Simulation summary

a free-standing (101) film of 6 cation layers cut from anatase (I41/amd) TiO2, 2×1 cell, bare, doped with 2 Sc for Ti and 1 O vacancy per 39 Å² cell, dopants in the outermost cation layer by LDA on r2SCAN+rVV10 geometries (remark: the same calculation in r2SCAN+rVV10 missed its lab check) -> ΔE_seg from the slab center, negative if favorable -0.200 eV per Sc